Compound, Space group, Case, Method, Result
double perovskite WZnBa2O6, -, -, "r²SCANh, of the electrons alone, at long wavelengths", birefringence Δn 0.000; index of refraction 2.090
TiAl10Ba3O20, C2/m, (11-1) slab, r2SCAN, surface formation energy 1.53 J/m^2
TmRuPO, P4/nmm, (102) surface, r2SCAN, electron work function 4.20 eV
orthorhombic InS, -, -, "r²SCAN+rVV10 with independent particles and HSE06's gap, at long wavelengths", static birefringence Δn (IPA) 0.326; static refractive index in the independent-particle approximation 2.85
MoZrN2, Pnma, -, r²SCAN+rVV10, modulus of elasticity in shear 165 GPa; Young's modulus (Y) 418 GPa
L21 AlZrCo2, -, (221) slab, r2SCAN, electron work function 3.58 eV
Al4NiSr, Cmcm, -, r2SCAN, bulk modulus 72 GPa
IrTe6Br3, R-3c, -, "strained cells' levels (r²SCAN, without spin-orbit coupling)", hole deformation potential 2.5 eV
Mg2ZnN2, I4/mmm, -, r2SCAN, crystal density 3.97 g cm⁻³; E_hull (compound itself excluded from the hull) 62 meV atom⁻¹; atomization energy per atom 3.50 eV/atom
NbFe3Ni12, P4/mmm, -, r2SCAN, modulus of elasticity in shear 104 GPa; Young's modulus (Y) 269 GPa
Bi2MgTe4, R-3m, -, HSE06, calculated band-gap energy 1.01 eV
Pb3B2O6, P-1, -, HSE06, calculated band-gap energy 3.21 eV
Cu4Au3Al2, P-1, -, r2SCAN, modulus of elasticity in shear 33 GPa; Young's modulus (Y) 93 GPa
AlNi8Si2, R-3c, -, r2SCAN, "energy width of the hyperbolic regime 0.00 eV; CIE 1976 a,b chroma 9; L* value 79.8; a* value 0.00; CIELAB b* 9; minimum ħω_p over polarizations 2.24 eV"
TaNiO4, I41md, -, r2SCAN, E_f -2.20 eV/atom
CoOs3, Pmmm, -, r2SCAN, maximum local magnetic moment 1.72 μ_B; μ_0M_s 0.06 T; magnitude of the spin polarisation of the Fermi-level density of states 3 %; magnetic energy difference ΔE = E_other − EFM (lowest-energy other order) -16 meV per magnetic atom